First-principles data

ScTa4C4 in I4/m, (310)-oriented surface | r2SCAN | WF 3.61 eV
Cu24AsP7Se16S16 in Cm | r²SCANh | volume per atom 18.8 Å³ per atom